tetragonal Al<sub>2</sub>CoCu in P4/mmm, +2.4% strain applied along the [110] axis
functional: DFT-r2SCAN
lowest zone-centre optic mode frequency (negative when imaginary): 152.7 1/cm